Simulation summary

ordered BeTe₀.₅S₀.₅ (P4̄m2, tetragonal) / PBE / calculated direct band gap 1.649 eV